ordered Cd0.8Zn0.2Te (No. 160) by PET-MAD-S 1.6+D3(BJ) (machine-learned potential) → bulk modulus B 41 GPa